Simulation summary

crystal & system & functional & remark & quadrupole coupling C_Q of ¹⁷O [MHz] \\
\hline
low-density amorphous InGaZnO$_{4}$ (5.53 g/cm³) & O atom (bonded to 1 In and 3 Zn; 2.49 Å from the defect) at interstitial H (charge -1; as H on metal; nearest metals Zn at 1.6 Å, Zn at 1.7 Å, In at 2.3 Å, Ga at 3.3 Å and Zn at 3.5 Å) & LAK on r2SCAN geometries & such values missed their lab check; a learned potential made the glass; usually not the lowest form at this charge & -2.64 \\